Computed values

At the HSE06 ΔSCF on r2SCAN+rVV10 geometries level, a surface Hf atom (bonded to 4 O and 4 F; 2.4 Å below the adsorbate-free surface's top heavy atom) beside reacted AlMe3 (split into CH3Al (on F) and C2H6 (with no bond to the surface)) on fluorinated (-111) facet of m-HfO2 (θ_F = 18.3 nm⁻²) (coverage 0.76 per nm²) (remark: its lab check passed, but had no case like this; the surface is metastable, as it has a lower form; other products may be lower; less sure, as electrons probably drifted into a level that the hole pulls down; less sure for a transition metal in a compound) shows a ΔEB(Hf 4f7/2) relative to the substrate line of -1.01 eV.